ωB97X-D3(BJ) predicts that the gas-phase silylation Ir(CH2CHCHCH2)Cp + SiH4 → Ir(CH2CHCHCH2)(SiH3) + CpH (remark: an atom bridges the metal and another atom in the product) has a new Ir–Si bond length in the first product of 2.21 Å, a Mayer bond order between the newly bonded Ir and Si atoms in the first product of 1.28 and an Ir Hirshfeld charge (first product) of -0.12 e.